{"formula": "Sr2LaTe3", "sg": "P-3m1", "case": "(11-20) surface, 9.2 Å film", "xc": "HSE", "calculated band gap [eV]": 0.00}
{"formula": "MnSc6As2(10-10) surface", "sg": "P-62m", "case": "6.2 Å thick layer", "xc": "HSE", "calculated band gap [eV]": 0.00}
{"formula": "Au4Pd2Ba(101) surface", "sg": "I4/mmm", "case": "12.9 Å thick layer", "xc": "r²SCAN", "calculated band gap [eV]": 0.00}
{"formula": "Bi2LaSb2(100) surface", "sg": "Cmcm", "case": "9.0 Å thick layer", "xc": "r²SCAN", "calculated band gap [eV]": 0.00}
{"formula": "Pd8Cu2In", "sg": "C2/m", "xc": "HSE", "calculated band gap [eV]": 0.00}
{"formula": "In4ZnCa5", "case": "slab model of the (110) surface, approximately 8 Å thick, with Al on the outermost In sites", "xc": "GGA-PBEsol", "calculated band gap [eV]": 0.00}
{"formula": "Al3IrCa3Si2", "sg": "P-62m", "xc": "HSE", "calculated band gap [eV]": 0.00}
{"formula": "In3Sc2(110) surface", "sg": "P4/m", "case": "10.0 Å thick layer", "xc": "HSE", "calculated band gap [eV]": 0.00}
{"formula": "WHfS4(001) surface", "sg": "P2_1", "case": "11.7 Å thick layer", "xc": "r²SCAN", "calculated band gap [eV]": 0.00}
{"formula": "Au2SrGe2", "sg": "P4/nmm", "xc": "HSE12s", "calculated band gap [eV]": 0.00}
{"formula": "PdCd3", "sg": "P63/mmc", "xc": "AM05", "calculated band gap [eV]": 0.00}
{"formula": "Al2In3N2P3(100) surface", "sg": "Imm2", "case": "5.6 Å thick layer", "xc": "HSE12s", "calculated band gap [eV]": 1.08}
{"formula": "CdCaI4", "sg": "C2/m", "case": "isolated sheet, 1L", "xc": "DFT-LDA", "calculated band gap [eV]": 2.46}
{"formula": "InGa4PAs4", "sg": "Imm2", "case": "(100) surface, 8.1 Å film", "xc": "HSE", "calculated band gap [eV]": 1.57}
{"formula": "CsGeSbBr6(11-20) surface", "sg": "P312", "case": "7.2 Å thick layer", "xc": "HSE", "calculated band gap [eV]": 3.55}
{"formula": "Sr3GeO", "sg": "Pnma", "case": "(001) surface, 14.1 Å film", "xc": "GGA-PBEsol", "remark": "doubtful: the gap is so narrow that the bands may be crossed or inverted", "calculated band gap [eV]": 0.04}
{"formula": "Al2GaInN4(010) surface", "sg": "C2/m", "case": "4.5 Å thick layer", "xc": "GGA-PBEsol", "calculated band gap [eV]": 0.00}
{"formula": "BiSc2SbTe6", "sg": "Pm", "xc": "HSE", "calculated band gap [eV]": 1.06}
{"formula": "AgMg2Ca3(110) surface", "sg": "P4/mmm", "case": "7.9 Å thick layer", "xc": "MGGAC", "calculated band gap [eV]": 0.00}
{"formula": "ZrTiSe4", "case": "sheet", "xc": "HSE", "calculated band gap [eV]": 0.59}
{"formula": "SnZrHf", "sg": "P-62m", "xc": "HSE", "calculated band gap [eV]": 0.00}
{"formula": "MgZnO2", "sg": "Pmc21", "case": "(010) surface, 5.6 Å film", "xc": "HSE06@PBE", "calculated band gap [eV]": 3.80, "measured": "Mg0.5Zn0.5O (alloy): band gap 4.5 eV (film, metastable solid solution)"}
{"formula": "Zn3PdPt2Zr3(10-10) surface", "sg": "P-62m", "case": "6.2 Å thick layer", "xc": "HSE", "calculated band gap [eV]": 0.00}
{"formula": "SnNb2(001) surface", "sg": "I4/mmm", "case": "18.1 Å thick layer", "xc": "HSE", "calculated band gap [eV]": 0.00}
{"formula": "Sr2CdBi2", "sg": "Cmc21", "xc": "TASK", "calculated band gap [eV]": 0.93}
{"formula": "HoOH", "sg": "F-43m", "xc": "GGA-PBEsol", "calculated band gap [eV]": 0.56}
{"formula": "FeVTa2(110) surface", "sg": "P4/mmm", "case": "8.7 Å thick layer", "xc": "DFT-LDA", "calculated band gap [eV]": 0.00}
{"formula": "Li3NaN12", "sg": "C2/m", "xc": "B3LYP", "calculated band gap [eV]": 5.44}
{"formula": "Zn3Tb(001) surface", "sg": "Pnma", "case": "4.9 Å thick layer", "xc": "HSE", "calculated band gap [eV]": 0.00}
{"formula": "Sc4NS(010) surface", "sg": "C2/m", "case": "8.4 Å thick layer", "xc": "HSE", "calculated band gap [eV]": 0.00}
{"formula": "Au4Ag3", "sg": "Immm", "xc": "HSE", "calculated band gap [eV]": 0.00}
{"formula": "MgNi2Al", "sg": "P4/mmm", "case": "(110) surface, 6.1 Å film", "xc": "GGA-PBEsol", "calculated band gap [eV]": 0.00}